First-principles data

## monoclinic hafnium oxide, point defect Au$_{Hf}$, net spin moment: 0 μB for charge -3, 1 μB for charge -4
HISS results
remark: it has rearranged away from the named sites; one charge is never the lowest (negative U); the host also self-traps holes; such values missed their lab check
vertical emission energy for radiative hole capture at charge state -4: 4.17 eV